H-covered Si(111) (one H on each first-layer Si) after incorporating 3.5 HCl units per nm² of surface, recoil ejection of SiCl3 from the surface, entire SiCl₃ fragment knocked perpendicularly away from the surface, initially held by 1 Si–Si bond with its Si atom 1.10 Å lower than the highest atom, lateral cell area 1.15 nm², 0 K by r²SCAN → length of its Si-Si bond to the surface (before the kick) 2.35 Å, mean Si-Cl bond length within the group (before the kick) 2.04 Å, total Bader charge of the group (before the kick) -0.31 e